| Crystal | Case | Functional | Remark | Adsorption energy ΔE_ads (exothermic negative) [eV] |
|---|---|---|---|---|
| MoF₆ on Mo(110) with 10.7 preadsorbed H atoms per nm² | surface cell area 1.12 nm² | optB88-vdW//rev-vdW-DF2 | the same calculation in rev-vdW-DF2 missed its lab check on clean surfaces; a bond is so stretched that an adsorbate may be little more than its pieces; an adsorbed state may be short-lived; a ligand has nearly left the adsorbed molecule | -2.34 |